Ba(OH)Br·2H2O in P4/nmm by r²SCAN+rVV10 → formation energy -1.6 eV per atom
AlH3 in Pnnm by DFT (r2SCAN) (remark: without LO-TO splitting) → highest zone-center phonon 2102 cm⁻¹
orthorhombic Ta4NbRh in Cmmm, no. 65 by PBEsol+SOC → resistivity at 300 K (a) 10 μΩ cm, resistivity at 300 K (b) 22 μΩ cm, resistivity at 300 K (c) 11 μΩ cm
trigonal BaRuIrO6 in P312, no. 149, at 600 K by DFT (r2SCAN) → lattice thermal conductivity (a) 3.3 W/(m K), lattice thermal conductivity (b) 3.3 W/(m K), lattice thermal conductivity (c) 1.3 W/(m K)